* Gd2Ni2O5 (gadolinium nickel oxide) (P2_1/m): r²SCAN+U magnetization 0.00 T, ferromagnetic stabilization energy relative to the lowest competing magnetic order -24 meV per magnetic atom
* Ni4Pd3Cu (P4/mmm): r2SCAN shear modulus 70 GPa, elastic modulus (E) 187 GPa
* Ti4Si (titanium silicide) (C2/m): r2SCAN calculated density 4.51 g/cc, energy above the lowest-energy combination of other phases 32 meV/atom, cohesive energy 5.08 eV atom⁻¹, density of states at the Fermi level 0.60 per eV per atom
* Co2NiCu3As3 (P21/m): r²SCAN+rVV10 (remark: the magnetic order is undecided) largest atomic magnetic moment 0.69 μ_B, magnetization 0.07 T, spin polarization ratio at the Fermi energy (absolute value) 17 %, ferromagnetic stabilization energy relative to the lowest competing magnetic order 0.0 meV per magnetic atom
* Fe4Ga2O9 (iron gallium oxide) (C2/m): r2SCAN bulk elastic modulus 168 GPa
* Bi1 Co1 Pb7 Pd8 Zr8 (R3m), (0001)-oriented surface: r2SCAN surface energy per unit area 1.32 J/m2
* F1 S1 Sm1 (Cmme): r²SCAN+rVV10 formation energy -3.15 eV atom⁻¹
* FeTe (iron telluride) (I-4m2): r2SCAN calculated direct gap Eg^dir 0.58 eV